formula & space group & method & remark & enthalpy of formation [eV per atom] \\
\hline
AgTi$_2$Zr & P4/mmm & DFT-LDA & - & 0.00 \\
Pb5S4Te & I-4m2 & DFT (PBEsol) & - & -0.26 \\
GaAlZn$_4$Sr$_2$Ge$_2$ & Amm2 & r2SCAN meta-GGA & - & -0.42 \\
V4GaSi & P4/mmm & r2SCAN meta-GGA & - & -0.36 \\
CdAgI$_3$ & C2/m & PBEsol+D3(BJ) & - & -0.85 \\
SnCaF$_6$ & P312 & vdW-DF2 & - & -3.25 \\
Ta$_2$ZrCN$_2$ & I4mm & r2SCAN+SOC & doubtful: it includes the strain energy of another functional's geometry & -1.21 \\
Rb4SnPbAs4 & I222 & optB88-vdW & - & -0.40 \\
PdTl$_2$ClBr$_3$ & Amm2 & DFT (PBEsol) & - & -0.76 \\
BeK$_2$Cs$_2$Sb$_2$ & R$\bar{3}$m & r2SCAN meta-GGA & - & -0.49 \\
CuRhMo$_2$ & P4/mmm & vdW-DF2 & - & 0.08 \\
Ta4AlGe & I422 & SCAN+rVV10 & - & -0.27 \\